{"compound": "spinel zinc thiochromite", "method": "GGA-PBE", "formation enthalpy [eV atom⁻¹]": -0.76}
{"compound": "InGa2Al2Sb5", "space_group": "R3m", "system": "(11-20) surface, 4.4 Å film", "method": "r²SCAN0+D4", "ionization potential (IP) [eV]": 5.78}
{"compound": "AlCo2IrTi2", "space_group": "Amm2, no. 38", "method": "GGA-PBE", "D(E) averaged from about 0.2 eV below to about 0.2 eV above EF [states/eV per atom]": 0.742}
{"compound": "Ta2O5 (tantalum pentoxide)", "space_group": "Cmmm, no. 65", "system": "N_O defect (site 3 of 3), doped with 5% nitrogen and biaxially strained by +0.8% in the (001) plane", "method": "r²SCAN", "total spin magnetic moment of the cell [μB]": 1, "maximum local spin moment [μB]": 0.577}
{"compound": "CrCo2Si(110) surface", "space_group": "Fm-3m, no. 225", "system": "4.0-Å-thick slab", "method": "GGA-PBE", "WF [eV]": 4.56}
{"compound": "In6SbAs2P3(10-10) surface", "space_group": "P31m, no. 157", "system": "6.5-Å-thick slab", "method": "HSE", "ionization potential (IP) [eV]": 5.54}
{"compound": "AuPb2", "space_group": "I4/mcm", "method": "r²SCAN", "density [g/cm³]": 12.89, "average nearest-neighbour interatomic distance [angstrom]": 3.046, "a [angstrom]": 7.403, "unit cell dimension c [angstrom]": 5.747, "average distance d_avg from Au to the 10 nearest atoms [angstrom]": 3.081, "lab value": "a = 7.325, c = 5.655 Å (CuAl2 type)"}
{"compound": "Ti4Si3Ge", "space_group": "Fmmm, no. 69", "system": "Sc_Ti defect (site 2 of 2), 1 in every 16 substituted", "method": "r²SCAN", "a [angstrom]": 7.344, "b lattice parameter [angstrom]": 7.596, "unit cell dimension c [angstrom]": 8.592, "doped-site bond distance d_avg, averaged over the 12 nearest neighbours [angstrom]": 2.836, "relative change in mean atomic volume [%]": 1.244}